At the vdW-DF-cx level, Mg3ZnO4 (P-6m2) (+3% uniaxial strain along [11-20], other dimensions held) shows a calculated bandgap of 2.2 eV. According to HISS+SOC, CaF2 (Fm-3m) has a calculated bandgap of 10.6 eV. As measured, it has a band gap of 12.0 eV (approximate value). At the PBEsol0 level, stannite CZGSe (uniaxially strained by -1.2% along [100]) shows a calculated bandgap of 1.6 eV. Experimentally, unstrained Cu2ZnGeSe4 (phase not stated) has a band gap of 1.63 eV (direct). At the HSE06 level, Pb5Se4Te (R-3m) (-2% biaxial strain in the (0001) plane) shows a calculated bandgap of 0.5 eV. According to HSEsol, TiTaRuAl3 (#38) has a calculated bandgap of 0.0 eV. According to PBEsol, Mg2Sn3PbAs4 (Pm) has a calculated bandgap of 0.0 eV. At the B3PW91 level, KSbO2 (#15) shows a calculated bandgap of 3.4 eV. At the r2SCAN+D3(BJ) level, SnPtS2Te2 (#156) ((0001) biaxial strain, ε_∥ = +2%, ε_⊥ = 0) shows a calculated bandgap of 0.0 eV.